wurtzite ZnO doped with In (8.33% of cation sites), charge-compensated by cation vacancies (4.17% of cation sites), zero stress, one Zn42In4O48 special quasirandom structure (SQS); LDA (remark: not checked against measurements); longitudinal acoustic velocity along c (open circuit): 5.81 km s⁻¹
gaseous SnMe3(NHMe), name: trimethyl(methylamido)tin; G0W0@ωB97X-D3(BJ)//ωB97X-D3(BJ) (remark: not checked against measurements); binding energy of occupied level 2, counted from the highest, with levels of like energy grouped: 10.3 eV; binding energy of occupied level 3, counted from the highest, with levels of like energy grouped: 11.2 eV; binding energy of occupied level 4, counted from the highest, with levels of like energy grouped: 13.5 eV; binding energy of occupied level 5, counted from the highest, with levels of like energy grouped: 13.8 eV; binding energy of occupied level 6, counted from the highest, with levels of like energy grouped: 14.2 eV; binding energy of occupied level 7, counted from the highest, with levels of like energy grouped: 14.4 eV
(111) surface of TiN with a full NH overlayer where the next nitrogen layer would lie, F atom (bonded to C; one of 6 alike) of intact adsorbed hexafluoroacetylacetone (enol), adsorbed at an areal density of 1.08/nm²; r²SCAN on r²SCAN+rVV10 geometries (remark: an idealized termination; a bond of the surface opens); Q_Bader of F (ground state): -0.67 e; F Bader charge (core-hole state, incl. hole charge): 0.04 e; extra electrons in the adsorbate's Bader volumes with the core hole relative to the ground state (overestimate of charge transfer): 0.40; full span of initial-state F 1s XPS shifts within the set of like atoms (highest − lowest): 0.60 eV
HfO2/SiO2/Si0.75Ge0.25(001) (channel strained to Si), Si atom (bonded to 1 H at 1.48 Å, 2 Si at 2.33 Å and 1 Ge at 2.38 Å; bonded to the added H; 1.6 Å into the Si0.75Ge0.25 from the Si0.75Ge0.25/SiO2 interface at the channel's upper face) at a Si vacancy with added 3 H (charge +1; 2.9 Å into the Si0.75Ge0.25 from the Si0.75Ge0.25/SiO2 interface at the channel's upper face) in a stack; HSE06 ΔSCF (remark: atoms' shifts narrowly missed their lab check; one small model of the interface; the alloy is an ordered stand-in; the frozen core made Si's shifts 12% too large in test molecules); Si 2p XPS chemical shift relative to the average binding energy inside defect-free Si0.75Ge0.25: 0.07 eV
otherwise H-covered Si(001)-2×1, reaction GeCl4(g) → GeCl3* + Cl* (dissociative adsorption) at neighbouring atoms of two dimers in one row (bare Si and bare Si), 2.36 nm² cell; transition-state theory on HSE06-D3(BJ)//r²SCAN+rVV10 (remark: r2SCAN+rVV10 missed its lab check on barriers; a lower path may exist); base-10 logarithm of the rate constant (s⁻¹) at 800 °C, with the adsorbed state as the initial state: 11.5; base-10 logarithm of the rate constant (s⁻¹) at 1000 °C, with the adsorbed state as the initial state: 11.7
HfO2/SiO2/Si(110), Hf atom (bonded to 6 O at 1.95 to 2.33 Å; 3.3 Å from the defect's centre; 3.3 Å into the amorphous HfO2 from the SiO2/HfO2 interface nearest the channel's lower face) at an O vacancy (charge 0; 4.8 Å into the amorphous HfO2 from the SiO2/HfO2 interface nearest the channel's upper face) in a stack; HSE06 ΔSCF (remark: atoms' shifts narrowly missed their lab check; one small model of the interface; without the defect, a final state kept from drawing electrons into an empty level; a final state kept from drawing electrons into an empty level; the frozen core made Hf's shifts 21% too large in test molecules); Hf 4f chemical shift relative to the same atom in the absence of the defect: -0.13 eV
O vacancy in the vicinity of the a-InGaZnO4/a-HfO2 interface, 0.8 Å from interface 1 on the amorphous InGaZnO4 side; HISS (remark: one site in one model; one charge is only metastable; a nearby site is lower; a lower state of another sort isn't counted; includes a wider rearrangement of the stack; a lower structure may be missing; the same calculation in HSE06 missed its lab check); thermodynamic charge-state transition energy (+2/+1) measured from the valence band top of amorphous InGaZnO4: 5.60 eV
cleavage of the Si-N bond in Si(NHSiH3)(NH2)2-NHSiH3 (Si3N4 cluster model) by aqueous F⁻ in the presence of NH4⁺, 3 more waters included explicitly, 1 mol dm⁻³ etchant with its components already associated, proceeds associatively; r²SCAN-D4/SMD//B3LYP-D4 (remark: this method missed its lab check; the change with temperature is unreliable; probably overstates the barrier, as another protonated group would leave first; ωB97M-V's Si-N barriers are far below those from measured etch rates); log10 of the reaction rate per bond in 1/s from the Eyring equation at 80 °C with the preassociated etchant complex at 1 M: 4.7
zinc-blende GaP (F-43m), Si on Ga's site next to Si on Ga's site, charge +1, spin 1/2, about C2v symmetry, nucleus: Ga with 4 P at 2.35 to 2.39 Å, 3.78 Å from the atom with the most spin, mean of 4 alike; PBEsol on HSE06 geometries (remark: the isotropic part lacks core polarization); A_iso(⁶⁹Ga): 19.8 MHz; b(⁶⁹Ga) (axial hf term, A∥ = a + 2b): -0.51 MHz
Mg adatom on single-layer 1T-SnS2; PBEsol (remark: the same calculation in r2SCAN+rVV10 missed its lab check on metal adatoms); energy change on adsorbing an isolated atom on the surface (negative if bound): -2.265 eV
diamond-cubic Ge (Fd-3m), carbon–nitrogen complex (C_Ge–N_Ge), at the measured lattice, charge 0, spin 1/2, about C3v symmetry, nucleus: Ge with 4 Ge at 2.45 Å, 7.51 Å from the atom with the most spin, mean of 3 alike; r²SCAN on HSE06 geometries (remark: the isotropic part lacks core polarization); isotropic component of the germanium-73 hyperfine tensor: -1.65 MHz; anisotropic ⁷³Ge hyperfine coupling constant b (A∥ = a + 2b): -0.46 MHz
parallel-plate capacitor of wurtzite-type AlN(0001) with both Al(111) plates grounded, 8 cation planes thick, fcc Al strained to fit the film, abrupt single-domain model, polarized from bottom to top, with one N vacancy in the layer of cation plane 5 from the bottom, one per 58 Å², neutral cell, planes counted from the interface that the polarization points away from; r²SCAN+rVV10 (remark: not checked against measurements; an electrode reconstructed); layer-resolved defect-induced band shift vs. EF (cation layer 1): -0.33 eV; layer-resolved defect-induced band shift vs. EF (cation layer 2): -0.66 eV; layer-resolved defect-induced band shift vs. EF (cation layer 3): -0.99 eV; layer-resolved defect-induced band shift vs. EF (cation layer 4): -1.30 eV; layer-resolved defect-induced band shift vs. EF (cation layer 5): -1.53 eV; layer-resolved defect-induced band shift vs. EF (cation layer 6): -0.99 eV
added Ni atom in borophosphosilicate glass, 3 B + 2 P per 14 Si, q = +1, midgap Fermi level, mean over the most stable site in each supercell; DD-PBE0 on r²SCAN geometries (remark: not checked against measurements; the glass is a bond-switching model); insertion energy relative to an isolated Ni atom: -3.05 eV
free-standing rutile (P42/mnm) TiO2(100) slab with 6 cation layers, 2×2 surface cell of 54 Å², each face with 1 units of 3 O exchanged for 2 N; r²SCAN+rVV10 (remark: not checked against measurements); γ_surf (mean of both faces, relative to the crystal and free NH3 and H2O at 0 K): 2.65 J/m²; reaction energy ΔE of the bare slab with NH3, giving off H2O, per 3 O removed and 2 N incorporated (ΔE < 0 favourable): 5.010 eV; absolute electrostatic potential energy difference between the vacuum regions on either side of the slab: 0.05 eV; ionisation potential shift relative to the clean slab (measured from the bulk valence band maximum, averaged over the two faces): -0.31 eV
Ti2CN (I41/amd), Ni on Ti's site, an ordered alloy; PBEsol on r²SCAN geometries (remark: not checked against measurements); solution energy of Ni relative to bulk Ni and bulk Ti: 5.16 eV
amorphous In-Ga oxide (In:Ga = 1:5), O atom (neighbours Ga at 1.94 Å (which has 3 O), Ga at 1.94 Å (5 O), In at 2.12 Å (6 O); 3.54 Å from the defect) at an O vacancy (charge 0; the missing O was bonded to 3 Ga; nearest metals Ga at 1.9 Å, Ga at 2.2 Å, Ga at 2.4 Å, Ga at 2.6 Å and Ga at 3.9 Å); LAK on r²SCAN geometries (remark: such values missed their lab check; a learned potential made the glass); nuclear quadrupole coupling constant C_Q of ¹⁷O: 3.08 MHz; quadrupolar asymmetry: 0.68
hydrolysis of the Ge–Si bond in the SiGe cluster model Ge(SiH3)(OH)2-SiH3 by H2O in aqueous solution, no added explicit water, 1 mol L⁻¹ etchant, direct reaction path bypassing any adduct; LC-ωPBE-D3(BJ)/SMD//B3LYP-D4 (remark: this method missed its lab check); ΔG of the reactant complex vs. separated reactants (25 °C): 12.1 kJ mol⁻¹; ΔGTS vs. isolated reactants (Ge–O formation + Ge–Si scission + H transfer, T = 25 °C): 195.0 kJ mol⁻¹; ΔG(separated reactants → product complex) at 25 °C: -9.9 kJ mol⁻¹
isolated slab of 6 cation layers cleaved from bulk Fm-3m fluorite CeO2 parallel to (100), O-to-N exchange at 3:2, 1× per face per 29 Å² cell; r²SCAN+rVV10 (remark: not checked against measurements); average N–cation bond length for N coordinated by 4 cations in the film interior: 2.24 Å; mean q_Bader of N (4 cation neighbours, interior of the film): -1.32 e
amorphous gallium zinc oxide with an atomic Ga:Zn ratio of 1:1, O atom (bonded to 3 Ga and 1 Zn; 3.43 Å from the defect) at interstitial H (charge +1; as a hydroxyl; nearest metals Ga at 2.4 Å, Ga at 2.4 Å, Zn at 2.5 Å, Zn at 2.6 Å and Zn at 2.9 Å); r2SCAN (remark: not checked against measurements; a learned potential made the glass; without the cell's charged background, about 0.2 eV higher per unit of positive charge; with the core hole its sign may differ); initial-state contribution to the O 1s binding energy shift from the average over O atoms in the defect-free film: -0.03 eV; O 1s binding energy shift in the initial-state approximation, relative to the same atom without the defect: 0.12 eV
regular Si-O bond near the HfO2(100) (orthorhombic)/SiO2 (amorphous) interface, 0.6 Å into the amorphous SiO2 from interface 1, total charge 0, reaction: among the atoms of Si-O + H2O, a step that breaks Hf-O, Hf-O and O-H and forms Hf-O and O-H; r²SCAN+rVV10 (remark: one path at one site in one model; not checked against measurements); ΔE = E_final − E_initial: 1.51 eV
NiSi (Pnma), phosphorus interstitial migration, kick-out configuration with P in place of Si at the energy minimum, transport along the fastest axis [010], 1 bar P2 atmosphere, hypothetical dilute solution with no compound forming; RPBE + harmonic transition-state theory on rescaled r²SCAN geometries and vibrations (remark: not checked against measurements; the lowest interstitial has a host atom off its site, which may take a high barrier to reach; in the undisturbed crystal it would dissolve less, bind to vacancies much more strongly and perhaps move faster; one saddle of the network is mostly a move of host atoms, with an assumed prefactor; reaching this path from the most stable site may cost more); log₁₀ of the permeability Φ (atoms m⁻¹ s⁻¹) at 100 °C: -28.4; log₁₀ of the permeability Φ (atoms m⁻¹ s⁻¹) at 400 °C: -8.1; log₁₀ of the permeability Φ (atoms m⁻¹ s⁻¹) at 800 °C: 1.5
amorphous In-Ga-Zn oxide (In:Ga:Zn = 1:3:6), In atom (with a share of the trapped electrons; neighbours O at 2.06, 2.13 and 2.15 Å; nearest metal In at 2.84 Å; 3.14 Å from the defect) at interstitial H (charge -1; as a hydroxyl; nearest metals Zn at 2.5 Å, Zn at 2.6 Å, In at 2.7 Å, In at 2.8 Å and In at 3.1 Å); HSE06 on r²SCAN geometries (remark: such values missed their lab check, which had only other elements; a learned potential made the glass; metals trap two of the electrons, and in HSE06 such forms are almost never as stable as charge +1); quadrupole coupling constant C_Q of ¹¹⁵In: 339 MHz; quadrupolar asymmetry: 0.15
electron-attachment-induced cleavage of vapor-phase ZnCl(OAc) into neutral Zn(OAc) and the atomic chlorine anion; CCSD(T)//ωB97X-D3(BJ) (remark: not checked against measurements); 0 K thermochemical threshold energy: 0.99 eV
reaction Ti(CH3)2(Cp)* → Ti(CH3)2* + (Cp)* on Si-terminated TiSi(210) (axes b < c < a); harmonic transition-state theory on rev-vdW-DF2 (remark: this method missed its lab check on barriers; DFT didn't follow the whole path); lg(k_fwd/s⁻¹) at 200 °C: 1.0; lg(k_fwd/s⁻¹) at 300 °C: 3.4; lg(k_fwd/s⁻¹) at 400 °C: 5.0; 300 °C reverse rate constant per site at unit coverages, log10(k/s⁻¹): 6.1